Formula, System, Functional, Remark, Transition-state energy (relative to the separated reactants) [eV], Activation barrier (from the adsorbed state) [eV], "Shift of the transition-state energy by the inhibitor (inhibited less uninhibited surface, each at its best site) [eV]"
amorphous SiO2 surface with an OH density of 4.1 nm⁻², "reaction Ru(tmm)(CO)3 → Ru(tmm)(CO)2* + CO (Ru(tmm)(CO)3 = tricarbonyl(trimethylenemethane)ruthenium) at a full inhibitor layer of butanoic acid (bound by nPrCOOH + OH* → C4H7O2* + H2O; 3.4 per nm²), less one molecule per cell,, A = 1.45 nm² per cell", rev-vdW-DF2//r2SCAN+rVV10, not checked against measurements; an unconfirmed saddle; one patch of a glass that a learned potential made; the slab has a lower form, 1.14, 1.69, 0.06